## As2CdCuP2Sr4 [Cm]
HSE results
remark: doubtful: it includes the strain energy of another functional's geometry
energy relative to the composition-weighted average of Sr2CuPAs and Sr2CdPAs in their Cmc21 forms: 8.511 meV per atom